DFT results

| Crystal | Symmetry | System | Functional | Energy relative to the unstrained cell [meV/atom] | Mean in-plane stress, positive in tension [GPa] |
|---|---|---|---|---|---|
| MgSSeZn | R3m | +2% biaxial strain in the (10-10) plane | CHGNet 0.3.0+D3(BJ) (machine-learned potential) | 2.365 | 0.878 |
| AgCuHgSnTe4 | I-4 | +0.75% biaxial strain in the (001) plane | SevenNet-0 (machine-learned potential) | 0.528 | 0.343 |